DFT results

Crystal & Symmetry & Case & Functional & Remark & Maximum spin magnetic moment on a single atom [μ_B] \\
\hline
AuCrO2 & C2/m & - & r²SCAN+rVV10 & - & 2.319 \\
FeSbO4 & - & (110) thin film, about 7 Å thick, orientation given in the ordered crystal's axes, with selenium in place of the outermost oxygen & HSE06 & doubtful & 4.237 \\
CrMn2O6 & - & sheet & HSE06 & - & 3.096 \\
Cu2Sb-type MnAlGe & P4/nmm & (001) surface, 5.8 Å film & PBE & - & 2.156 \\
ScInAl2N4 & P2/m & neutral Sc vacancy, 32-atom cell & PBEsol & - & 0.098 \\
EuZn2P2 & P-3m1 & - & PBEsol & - & 6.676 \\
BC17 & - & sheet & RPBE & doubtful: the moment doesn't fit the electron count, so bands are partly filled on this k-mesh & 0.030 \\
Li4AgF5 & R-3m & Ag-site Pb (Pb_Ag), substituted fraction x = 1/4 & PBE+D3 & - & 0.297 \\
GeSi3O8 & Immm & Ge-site Bi (Bi_Ge), substituted fraction x = 1/4 & PBEsol & - & 0.134 \\
InAlO3 & R32 & O-site N (N_O) (4-fold site), dopant: N, 16.7% & PBE & doubtful & 0.491 \\
LaMnAs & P4/nmm & (100) surface, 4.0 Å film & r²SCAN+rVV10 & - & 1.394 \\
TiVO4(100) & P-421m & 9.1 Å slab & WC & - & 1.345 \\